Computed values

| compound | case | functional | remark | result |
|---|---|---|---|---|
| adsorbed COOH splitting into adsorbed CO and OH on the C54-TiSi2(131) slab (Si/Ti-terminated, axes a < b < c) | - | r2SCAN+rVV10//rev-vdW-DF2 | the same calculation in rev-vdW-DF2 missed its lab check | forward activation barrier from the adsorbed reactant 0.53 eV |
| CHC–H bond-breaking step CH2C* → CHC* + H* on Al-terminated D023-ZrAl3(110) | - | optB88-vdW//rev-vdW-DF2 | the same calculation in rev-vdW-DF2 missed its lab check | forward activation barrier from the adsorbed reactant 1.22 eV |
| reaction Al(CH3CH(CH2)CH3)3* → Al(CH3CH(CH2)CH3)2* + CH3CH(CH2)CH3* on Al-terminated θ-CuAl2(001) precovered with 2.7 (Cp) per nm² | 1.83 nm² of surface per periodic cell | rev-vdW-DF2 | this method missed its lab check on clean surfaces' barriers; the barrier may be too high, as the path starts above the reactants' lowest state; a lower path, on which other bonds change too, may exist | forward activation barrier from the adsorbed reactant 1.63 eV; transition-state energy referenced to the vapor-phase reactant 0.41 eV |
| reaction TaCp(CO)4* → Ta(cyclo[CCHCHCHCH])(CO)4* + H* on N-terminated ε-TaN(10-11) | - | optB88-vdW//rev-vdW-DF2 | the same calculation in rev-vdW-DF2 missed its lab check; a lower path, on which other bonds change too, may exist | forward activation barrier from the adsorbed reactant 0.71 eV; transition-state energy referenced to the vapor-phase reactant -3.19 eV |
| reaction Hf(NH3)CpCl* → HfCpCl* + NH3* on Hf/N-terminated HfN(100) | - | r2SCAN+rVV10//rev-vdW-DF2 | the same calculation in rev-vdW-DF2 missed its lab check | forward activation barrier from the adsorbed reactant 0.17 eV |
| the reaction SiHCl3* → SiCl3* + H* on Si-terminated MnP-type RhSi(011) (axes b < a < c) precovered with 10.1 F per nm² | 1.58 nm² cell | optB88-vdW//rev-vdW-DF2 | the same calculation in rev-vdW-DF2 missed its lab check on clean surfaces' barriers; the surface itself rearranges; the layer rearranges into a lower form than its reference; the layer has a lower arrangement that the search missed; counts from the reactant's rearranged layer; the top may be too high, as its layer is in a higher form than the reactant's; may include a further rebuilding of the surface | forward activation barrier from the adsorbed reactant 0.81 eV |
| Si2Cl6* dissociation into SiCl2SiCl3* and Cl* on the Si-terminated (112) surface of tetragonal MoSi2 with 4.8 preadsorbed I atoms per nm² | 1.24 nm² of surface per periodic cell | optB88-vdW//rev-vdW-DF2 | the same calculation in rev-vdW-DF2 missed its lab check on clean surfaces' barriers; the barrier may be too high, as the path starts above the reactants' lowest state; the surface itself rearranges; the layer rearranges into a higher form than its reference, and a lower one may exist | forward activation barrier from the adsorbed reactant 1.93 eV; transition-state energy referenced to the vapor-phase reactant 1.38 eV |
| the reaction IrO(cod)* → Ir(cod)* + O* on Ir(100) | cod: 1,5-cyclooctadiene | RPBE//rev-vdW-DF2 | - | forward activation barrier from the adsorbed reactant 0.37 eV |
| Si3H8* → SiH3SiHSiH3* + H* on the Si-terminated tetragonal WSi2(112) surface with 4.0 N(CH3)2/nm² preadsorbed | 1.24 nm² of surface per periodic cell | optB88-vdW//rev-vdW-DF2 | the same calculation in rev-vdW-DF2 missed its lab check on clean surfaces' barriers | forward activation barrier from the adsorbed reactant 1.20 eV; E_TS − E(separately adsorbed products) 1.49 eV; transition-state energy referenced to the vapor-phase reactant 0.60 eV |
| bond-breaking step N2H4* → NH2NH* + H* on fluorine-precovered molybdenum (321), 10.8 F nm⁻² | 1.11 nm² of surface per periodic cell | optB88-vdW//rev-vdW-DF2 | the same calculation in rev-vdW-DF2 missed its lab check on clean surfaces' barriers; the layer rearranges into a higher form than its reference, and a lower one may exist | forward activation barrier from the adsorbed reactant 0.92 eV |
| breakdown of CH2C already adsorbed on Al/Ru-terminated RuAl(110) into CH2* and adsorbed C | - | r2SCAN+rVV10//rev-vdW-DF2 | the same calculation in rev-vdW-DF2 missed its lab check; the slab's lower magnetic state isn't used | forward activation barrier from the adsorbed reactant 1.66 eV |
| the reaction CH3CH2CH2CH3* → CH3CH2CH2CH2* + H* on Al-terminated Ni2Al3(10-11) | - | optB88-vdW//rev-vdW-DF2 | the same calculation in rev-vdW-DF2 missed its lab check | forward activation barrier from the adsorbed reactant 1.22 eV; transition-state energy referenced to the vapor-phase reactant 0.74 eV |